Simulation summary

## monoclinic Al2AsGaP2 (Cm)
r²SCAN results
remark: doubtful
me*: 0.33 m0

## tetragonal AgAlS4Zn2 (I-42m)
vdW-DF-cx results
me*: 0.19 m0

## tetragonal Cs2NbO4Rb (I-42m)
LDA results
me*: 0.51 m0

## rhombohedral Cd3MgSe7Zn3 (R3m)
GGA-PBEsol results
me*: 0.08 m0

## InGa2PAs2 (Cm)
HSE06 results
me*: 0.07 m0

## monoclinic Ca2S3SeZn2 (C2)
r2SCAN+D3(BJ) results
me*: 0.28 m0

## monoclinic AsCd2P3Sn2 (C2)
mBJ results
me*: 0.09 m0

## triclinic CuF6Ge (P-1)
r²SCAN results
remark: doubtful
me*: 6.27 m0

## rhombohedral LaO2Rb (R-3m)
r2SCAN+D3(BJ) results
me*: 0.67 m0

## Sr4SbPBr2 (I-4m2)
MS-B86bl results
me*: 0.43 m0

## tetragonal Cd2GeO4 (I-42m)
GGA-PBEsol results
me*: 0.25 m0
measured: Cd2GeO4 (amorphous): electron mass = 0.33 m_e

## monoclinic AlInTe3 (C2/m)
r2SCAN+D3(BJ) results
me*: 0.43 m0

## HgBe2S2Se (R3m)
MVS results
me*: 0.29 m0

## trigonal GeLiP (P3m1)
GGA-PBEsol results
me*: 0.39 m0

## Mg2Zn3Se2Te3 (R3m)
GGA-PBEsol results
me*: 0.14 m0

## trigonal CsF6HgIn (P312)
GGA-PBEsol results
me*: 0.72 m0